SiH2(GeH3)-H + OH⁻ (aqueous Si-H cleavage, SiGe cluster model), 3 further explicit waters, etchant at 1 mol/L, associative path
functional: DLPNO-CCSD(T)/CBS//B3LYP-D4 plus ωB97M-V/SMD solvation
remark: this method missed its lab check
Gibbs free energy of activation ΔG‡ at 25 °C for the greatest climb from the reactants or any previously reached minimum: 75.9 kJ/mol
decadic logarithm of the Eyring–Polanyi rate per bond in s⁻¹ at 25 °C with etchant at 1 mol dm⁻³: -0.5

bixbyite In2O3 (Ia-3), N on O's site next to interstitial F, charge -1, spin 1/2, about C1 symmetry, nucleus: In with 5 O at 2.12 to 2.27 Å and 1 F at 2.22 Å, 2.57 Å from the atom with the most spin
functional: PBEsol on HSE06 geometries
remark: a lower, rearranged state exists
NQCC of ¹¹⁵In: -125 MHz
atomic spin population (Voronoi partitioning): 0.015 electrons

fluorinated monoclinic HfO2(-111) surface at a F coverage of 18.3 nm⁻², ligand transfer F* + AlCl(CH3)2 → CH3* + AlFCl(CH3), which hands CH3 to a top Hf atom (originally bonded to 5 F and 3 O; already with 2 CH3 in place of as many F), 1.31 nm² cell
functional: HSE06-D3(BJ)//r2SCAN+rVV10
remark: not checked against measurements; the starting surface has a lower form; the surface is metastable, as it has a lower form
initial-state adsorption energy E_ads (negative values indicate binding): -1.48 eV

gas-phase ion-pair formation e⁻ + PMe2(OSiMe3) → PMe2⁺ + OSiMe3⁻ + e⁻
functional: B2GP-PLYP-D3(BJ)//ωB97X-D3(BJ)
remark: not checked against measurements
Eth (thermochemical, 0 K): 9.27 eV

TiBr4 on a distorted clean cubic TaN(100) surface, coverage 0.65 per nm², intact
functional: rev-vdW-DF2
remark: the thin slab distorts; the surface is metastable, as it has a lower form
d_min(Ti_ads-N_surf): 2.01 angstrom

gas-phase reaction Co(acac)3 → Co(acac)2 + acac, acac: acetylacetonato
functional: a collision-limit estimate on PBE0-D3(BJ)
remark: not checked against measurements; the functionals disagree widely
log10 of an upper bound on the high-pressure rate constant in s⁻¹ at 200 °C: 6.4
log10 of an upper bound on the high-pressure rate constant in s⁻¹ at 300 °C: 9.4
log10 of an upper bound on the high-pressure rate constant in s⁻¹ at 400 °C: 11.5

a-Si2N2O with NH2, OH and NH surface densities of 1.7, 3.4 and 3.4 nm⁻², HfCl4 adsorbed on a full inhibitor layer of (dimethylamino)trimethylsilane (bound by SiMe3(NMe2) + H* → SiC3H9* + C2H7N; 2.5 per nm²), 1.18 nm² cell, gas at 10 Pa
functional: transition-state theory on HSE06-D3(BJ)//r2SCAN+rVV10
remark: not checked against measurements; one patch of a glass that a learned potential made; the slab has a lower form; with estimated vibrations
log10 θeq of the intact molecule at 250 °C, neglecting reactions: -8.3

As dangling bond (back-bonded to two Ga and one Al) near the Al2O3/As-terminated GaAs(001) interface, 1.0 Å into the GaAs from interface 2, the lower As-terminated (001) face of GaAs against Al2O3, total charge 0, reaction: As• + H2 → As-H + H
functional: RPBE
remark: one path at one site in one model; the released atom ends up bonded, not free; not checked against measurements
energy of the initial state relative to the neutral passivated site alone and a free H atom: -1.34 eV
energy of the transition state relative to the neutral passivated site alone and a free H atom: -0.96 eV

gas-phase reaction Fe(hfac)2 → Fe(hfac) + hfac, hfac: hexafluoroacetylacetonato
functional: PBE0-D3(BJ)
d(Fe-O) to the leaving ligand in the reactant: 1.951 angstrom
total Wiberg-Mayer bond order to the leaving ligand: 0.64
Bader charge of the leaving ligand in the reactant: -0.77 e
vertical electronic dissociation energy (unrelaxed fragments): 542 kJ/mol

rutile TiO2 supercell (8 formula units) containing 1 oxygen vacancy and 2 Y substituting for Ti, lowest arrangement found, (110) film at -2% biaxial strain, space group Cm, the ideal rutile cell's axes a ≤ b, single domain at 0 K and fixed strain
functional: PBEsol
remark: the same calculation in r2SCAN+rVV10 missed its lab check; for one orientation of the dopants; the cell is polar, so this may be a frozen ferroelectric's response; its symmetry isn't settled; undoped rutile TiO2 comes out much too soft
lowest principal value of the static dielectric constant κ: 15.5
middle principal value of the diagonalised static permittivity tensor: 38.1
lower bound on the highest principal static permittivity: 42

a-InGaZnO4 (cooling rate 270 K/ps), Ga atom (bonded to 5 O at 1.89 to 1.99 Å), defect-free, quenched sample 4
functional: LAK on r2SCAN geometries
remark: such values missed their lab check; a learned potential made the glass
nuclear quadrupole coupling constant C_Q of ⁷¹Ga: 14.5 MHz

the reaction Pt(cyclo[CCHCHCHCH])* → Pt* + cyclo[CCHCHCHCH]* on Si-terminated PtSi(011) (axes b < a < c)
functional: harmonic transition-state theory on RPBE//rev-vdW-DF2
remark: the saddle has no imaginary mode on a rigid slab
200 °C forward rate constant, log10(k/s⁻¹): 7.1
300 °C forward rate constant, log10(k/s⁻¹): 8.1
400 °C forward rate constant, log10(k/s⁻¹): 8.9
log10 kb (s⁻¹ per site, unit coverages) at 300 °C: 10.2

gas-phase reaction PtCl2(CO)2 → PtCl(CO)2 + Cl
functional: r2SCAN+rVV10//PBE0-D3(BJ)
remark: not checked against measurements
enthalpy of reaction at 298 K: 328.1 kJ/mol

CuAu-I ordered InGaAs2 (P-4m2), Ti migration by the interstitial mechanism, an ordered alloy, path: the lowest for long-range travel within one plane, charge +2
functional: r²SCAN
remark: a rival form or path lies close; not checked against measurements
minimum eigenvalue of ΔPij = Pij(saddle) − ⟨Pij(ground state)⟩, averaged over orientations, P being the elastic dipole tensor (positive for expansion): 3.8 eV
middle principal value of the elastic dipole difference between the transition state and the orientational average of the ground state, positive for expansion: 4.1 eV
max. principal value of the migration dipole tensor, transition state minus orientational average of the ground state (> 0 for expansion): 6.8 eV

a-InGaZnO (In:Ga:Zn = 2:1:1), O atom (neighbours Zn at 1.89 Å (which has 3 O), Zn at 2.01 Å (4 O), In at 2.11 Å (5 O), In at 2.27 Å (6 O); 2.7 Å from the defect) at an O vacancy (charge +1; the missing O was bonded to 2 In and 2 Zn; nearest metals Zn at 2.2 Å, In at 2.2 Å, In at 2.3 Å, Zn at 2.5 Å and Zn at 3.5 Å)
functional: r²SCAN
remark: not checked against measurements; a learned potential made the glass; it may ionize in a larger cell; this form is never the stable one in HSE06
¹⁷O a_iso: -58.1 MHz
oxygen-17 principal hyperfine parameter A of smallest magnitude: -51.7 MHz
¹⁷O hyperfine principal value (intermediate in magnitude): -52.2 MHz
principal ¹⁷O HFCC (largest in magnitude): -70.4 MHz

rutile TiO2 supercell (16 formula units) containing 1 oxygen vacancy and 2 Al substituting for Ti, lowest arrangement found, (110) film clamped to the lattice of IrO2, space group Cm
functional: PBEsol
remark: not checked against measurements; the rutile cell can't hold a distortion that may lower it; for one orientation of the dopants
elastic strain energy relative to the stress-free state: 138.2 meV per formula unit
mean in-plane stress σ∥ (tension positive): 7.9 GPa
in-plane strain imposed via the basal lattice parameter (positive = tensile): -2.35 %
in-plane strain ε∥ applied via c (> 0 for tension): 7.56 %

titanium disilicide (#70), B interstitial (B_i), most stable site, B next to 4 Si and 2 Ti
functional: r²SCAN
nearest B–Si separation: 2.00 angstrom
nearest B–Ti separation: 2.49 angstrom
distance between the B atom and the closest Si site of the perfect lattice: 1.67 angstrom

silanol-terminated SiO2 (α-cristobalite, (101) face) with 4.9 single ≡Si–OH sites per nm², C atom (in C6H14NSi; bonded to 3 H and Si; one of 2 alike) of the adsorbed product of the step O-H* + SiMe3(NC4H8) → O-SiMe2(NC4H8)* + CH4, coverage 0.61 per nm²
functional: r2SCAN ΔSCF on r2SCAN+rVV10 geometries
remark: its lab check passed, but had no case like this; the product may have lower forms
C 1s binding energy (referenced to the vacuum level of the adsorbate-free surface, calibrated to one measured line): 289.92 eV

cubic diamond (carbon), vacancy (VC), charge -2, spin 1, about C3v symmetry, nucleus: C with 4 C at 1.53 to 1.55 Å, 2.44 Å from the atom with the most spin, mean of 3 alike
functional: HSE06
isotropic ¹³C hyperfine coupling constant: 14.0 MHz
dipolar ¹³C hyperfine coupling constant T (A∥ = a_iso + 2T): 1.77 MHz
atomic spin population (Voronoi partitioning): 0.027 electrons
spin-up minus spin-down s occupation in the atom's PAW sphere: 0.004 electrons
p-orbital spin population in the atom's PAW sphere: 0.017 electrons

the Mo2N (fcc metal with ordered N in half of its octahedral holes)(001) / hcp Ru(0001) junction, listed from the bottom up, matched at 6:17 surface cells, strained by up to 1.8%, each crystal's close-packed rows turned from the last one's by 4°
functional: r²SCAN
remark: this method missed its lab check; an idealized interface
adhesion work Wa of Ru on underlying Mo2N: 3.58 J/m^2

Ru_6 on bare β-Mo2N-type tetragonal W2N(001), unreacted with the surface
functional: r2SCAN+rVV10
remark: this method missed its lab check; a larger cell may hold a lower, longer shape; rests on an intact structure that is metastable against reacting with the surface; the slab's magnetism may be an artefact; the surface is metastable, as it has a lower form; the flat form isn't level
energy of the heaped or upright form less the flat-lying form: 0.12 eV

anatase titanium dioxide, N replacing O (NO), charge +2, spin 1/2, about Cs symmetry, nucleus: N with 1 O at 1.37 Å and 3 Ti at 1.97 to 2.69 Å, part of the defect and with the most spin
functional: r2SCAN on HSE06 geometries
remark: this charge is never the stable one
atomic spin population (Voronoi partitioning): 0.707 electrons

gaseous cyclo[C(CHCH2)CHCHCHCHCH], 10 Pa in 100 Pa of N2
functional: unimolecular rate theory on CCSD(T)//PBE0-D3(BJ)
remark: the same calculation in ωB97M-V missed its lab check on main-group rates; faster routes may be missing
log10 of the upper limit to the total single-step unimolecular decomposition rate in s⁻¹ at 100 °C: -43.6
log10 of the upper limit to the total single-step unimolecular decomposition rate in s⁻¹ at 200 °C: -30.8
log10 of the upper limit to the total single-step unimolecular decomposition rate in s⁻¹ at 300 °C: -22.4
log10 of the upper limit to the total single-step unimolecular decomposition rate in s⁻¹ at 400 °C: -16.5

amorphous Si3N4, surface groups: 4.3 NH2/nm² + 4.3 NH/nm², butanal adsorbed, 1.16 nm² cell
functional: transition-state theory on optB88-vdW//r2SCAN+rVV10
remark: not checked against measurements; one patch of a glass that a learned potential made; the slab has a lower form
Arrhenius activation energy of molecular desorption at 250 °C: 0.68 eV
lg(k_des/s⁻¹), molecular desorption, T = 150 °C: 8.8
lg(k_des/s⁻¹), molecular desorption, T = 250 °C: 10.4
lg(k_des/s⁻¹), molecular desorption, T = 350 °C: 11.4
lg(k_des/s⁻¹), molecular desorption, T = 450 °C: 12.2